Computed values

r²SCAN predicts that the (010) surface plane of monoclinic Ag3Ni2O6Pt (space group #12) (4.5 Å film) has a density of states N(E) averaged over approximately EF ± 0.2 eV of 0.578 states/eV per atom, a spin polarization near EF of 56.76 % and a largest single-site spin moment (m_max) of 1.343 μ_B. r²SCAN-L gives cubic Au2MgSc (space group #225) a density of states N(E) averaged over approximately EF ± 0.2 eV of 0.531 states/eV per atom and a ⟨vF⟩ of 7.044 10⁵ m/s.